First-principles data

Y3CaLiGeS4 (Cm, No. 8) by HSEsol => calculated band gap 0.6 eV
AlGaSmLaO6 (11-3) (Pc, No. 7) by r²SCAN => E_surf 1.4 J/m^2
CaLaAl (P63/mmc) by r²SCAN => volume 30 Å³ per atom
Tl2SnTe5 (I4/mcm) by r²SCAN+rVV10 => shear modulus 14 GPa, tensile modulus 35 GPa
KS9 (C2, No. 5) by r²SCAN+rVV10 => ΔEf -0.2 eV per atom
C3S2 (100) (Cmce, No. 64) by r²SCAN+rVV10 => E_surf 0.1 J/m^2
AlCoLa (C2/m, No. 12) by GGA-PBEsol => volume 19 Å³ per atom
NiTa (R-3m, No. 166) by r²SCAN (remark: the magnetic order is undecided) => largest local moment 0.54 Bohr magnetons, magnetization 0.11 T, modulus of the electron spin polarization P(EF) 3 %, ferromagnetic stabilization energy relative to the lowest competing magnetic order 0.0 meV per magnetic atom
TaGaBa2O6 (10-11) (P-3m1, No. 164) by r²SCAN (remark: may be polar) => E_surf 1.3 J/m^2
Ti5C3O2 (R-3m, No. 166) by r²SCAN => bulk modulus K 242 GPa
Sb4OS3Br4 (P1, No. 1) by r²SCAN => ρ_calc 4.47 g/cc, energy above the convex hull of competing phases 24 meV atom⁻¹, E_coh 2.89 eV per atom
Ba2Cs2Te3 (R-3m, No. 166) by r²SCAN+rVV10 => volume 47 Å³ per atom
Cu2K4Te2S (110) (I-42m, No. 121) by r²SCAN (remark: perhaps lowered by a distortion) => E_surf 0.1 J/m^2
BiCsTe2 (P63/mmc, No. 194) by r²SCAN+rVV10 => magnetic moment 0.0 μ_B/atom
Ti2O3 (130) (Immm, No. 71), on: cation by r²SCAN+U => CO adsorption energy at a metal or metalloid cation site -0.92 eV
TiV9O25 (P-1) by r²SCAN+U => volume 13 Å³ per atom